First-principles data

* δ-Al3Ni2 [P-3m1], +3% uniaxial strain along [0001]: SevenNet-0 (machine-learned potential) atomic volume 14 Å^3/atom